{"compound": "gaseous AlF2", "system": "name: aluminium difluoride", "method": "binary-encounter-Bethe (BEB) theory on G0W0 levels//ωB97X-D3(BJ)", "remark": "this method missed its lab check", "peak total electron-impact ionisation cross-section [Å²]": 4.94}
{"compound": "the aqueous cleavage of the Si-N bond of SiF3-N(CH3)2 (a cluster model of SiCN) by acid hydrolysis with H3O⁺", "system": "3 further explicit waters, etchant at 1 mol/L, associative path", "method": "B3LYP-D4/C-PCM", "remark": "this method missed its lab check; ωB97M-V's Si-N barriers are far below those from measured etch rates", "Gibbs energy change at 25 °C on going from the structure at the foot of the ωB97M-V barrier to the one at its top [kJ/mol]": 50.9}
{"compound": "adsorbate-free Ru(0001)", "system": "band of the Si-C stretch of CH3 bonded to Si (the lower in wavenumber of 2 such; one mode per cell) at the reacting site after the step SiMe3* → SiMe2* + Me* (earlier: SiMe3(NMe2) dissociates at its bond to NMe2), 1.0 nm² cell", "method": "rev-vdW-DF2", "remark": "the product may have lower forms", "mean bond length ⟨r⟩ of the stretching bonds [Å]": 1.934}
{"compound": "rocksalt PbS", "system": "Te_S center, in the growth that favours it most, with chemical potentials relative to the elements of 0 eV for Te and -0.36 eV for S", "method": "r2SCAN+rVV10 with HSE06 band edges", "remark": "not checked against measurements", "formation energy (charge 0, Fermi level at VBM) [eV]": 0.39, "energy of defect formation with the Fermi level at the gap centre [eV]": 0.39}
{"compound": "*RhCl(PF3)2 → *Rh(PF3)2 + *Cl on C2H5*-precovered Rh(111), 5.1 C2H5* nm⁻²", "system": "1.57 nm² cell", "method": "harmonic transition-state theory on r2SCAN+rVV10//rev-vdW-DF2", "remark": "the same calculation in rev-vdW-DF2 missed its lab check on clean surfaces' barriers; the barrier may be too high, as the path starts above the reactants' lowest state; no saddle was found on the path; the slab's lower magnetic state isn't used; may be too fast, as any rise to the separated fragments isn't counted", "log10 k_f(200 °C) in s⁻¹": 10.2, "log10 k_f(300 °C) in s⁻¹": 10.8, "log10 k_f(400 °C) in s⁻¹": 11.2, "base-10 logarithm of the reaction probability per incident gas molecule at 300 °C, if not blocked by the layer": 0.0}
{"compound": "In2O3 in the amorphous state", "system": "O atom (neighbours In at 2.14 Å (which has 5 O), In at 2.15 Å (6 O), In at 2.21 Å (5 O), In at 2.38 Å (6 O); 2.42 Å from the defect) at an O vacancy (charge 0; the missing O was bonded to 4 In; nearest metals In at 2.0 Å, In at 2.2 Å, In at 2.5 Å, In at 2.5 Å and In at 3.4 Å), 1 eV broadening, energy scale calibrated to ZnO's measured peak", "method": "LAK with a full core hole on r2SCAN geometries", "remark": "not checked against measurements; a learned potential made the glass; it may ionize in a larger cell", "O K-edge σ_abs at peak 1 of 3 [Mb]": 0.91, "σ_abs at O K-edge peak 2 of 3 [Mb]": 0.58, "O K-edge absorption cross section at the 3rd of 3 peaks [Mb]": 0.83}
{"compound": "reaction Al(N(CH3)2)I2* → AlI2* + N(CH3)2* on Al/Cu-terminated η2-CuAl(001) (axes b < c < a)", "method": "harmonic transition-state theory on optB88-vdW//rev-vdW-DF2", "remark": "the same calculation in rev-vdW-DF2 missed its lab check on barriers; the saddle has no imaginary mode on a rigid slab", "log10 k_f(200 °C) in s⁻¹": 4.7, "log10 k_f(300 °C) in s⁻¹": 6.3, "log10 k_f(400 °C) in s⁻¹": 7.4, "common logarithm of the rate constant of the back reaction in s⁻¹ per site, at 300 °C and unit coverages": 9.6, "reactive sticking coefficient at 300 °C (log10)": 0.0}
{"compound": "TiRu", "space_group": "Pm-3m, no. 221", "system": "one Cl atom captured by the Ru monovacancy, Cl next to 4 Ti and 1 Ru, including the vacancy's formation, Cl taken from Cl2 gas, removed Ru referred to the pure element", "method": "PBEsol on rescaled r2SCAN geometries", "remark": "not checked against measurements", "solution energy E_sol excluding zero-point energy [eV]": 2.86, "energy of solution corrected for zero-point vibrations using r2SCAN frequencies [eV]": 2.89}
{"compound": "H-covered InN(000-1) surface", "system": "reaction In(CH3)3(g) + H* → In(CH3)2* + CH4(g) (exchange with a surface group; the molecule's C atom bonds to the surface group's H atom, and the rest of the molecule stays on the surface) at a surface N atom, H on three top atoms in four, 1.30 nm² cell", "method": "ωB97M-V//r2SCAN+rVV10", "remark": "not checked against measurements", "pre-reaction adsorption energy, negative when bound [eV]": -1.94, "net reaction energy including product desorption, from separated reactants to separated products [eV]": -1.12, "reaction energy from separated reactants to adsorbed products, before desorption [eV]": -0.88}
{"compound": "Ge(100)-(2×1), with one H on each dimer atom, after replacing 0.8 H per nm² by Cl", "system": "removal of one surface atom as GeCl(g), 1.28 nm² cell", "method": "HSE06//r2SCAN+rVV10", "remark": "not checked against measurements; an upper bound", "ΔE_removal at the most favorable site found, with any ligands drawn from the surface [eV]": 4.89}
{"compound": "Ag-for-Si substitution at the Si-terminated CoSi2(111)/Ta-terminated TaN(0001) (WC-type) CSL interface", "system": "one solute atom per 0.86 nm², matched at 7:12 surface cells, rotated by 10.9°, TaN strained by -2.2% and -2.2%", "method": "RPBE", "remark": "not checked against measurements; an idealized interface, with no sites tried inside the TaN", "segregation energy at the most stable site, relative to a substitutional site in bulk CoSi2 (negative = favorable segregation) [eV]": -0.83}
{"compound": "clean β-Si3N4(0001) surface", "system": "surface N atom (bonded to 2 Si, and to N of the adsorbate; 0.3 Å below the adsorbate-free surface's top heavy atom) beside intact adsorbed N2O, coverage 0.67 per nm²", "method": "r2SCAN+rVV10", "remark": "the surface is metastable, as it has a lower form", "distance from N to its nearest bonded Si neighbour [Å]": 1.74, "max. N-Si bond distance [Å]": 1.75, "N–N_ads bond length [Å]": 1.37}